Simulation summary

Compound & Symmetry & Functional & CBM effective mass [m0] \\
\hline
Cs2Ag2TiSe4 & P42/mcm & GGA-PBEsol & 0.89 \\